Formula, Symmetry, Method, Remark, Mixing energy relative to Fe3Zn and Fe3Cd in the P4/mmm structure [meV per atom]
Fe9ZnCd2, Cmmm, TM, doubtful: it includes the strain energy of another functional's geometry, 155.4